When CdI2-type germanium disulphide is calculated with MS0 (remark: doubtful: it includes the strain energy of another functional's geometry), the ΔE (vs. I-42d phase) is 160.3 meV atom⁻¹.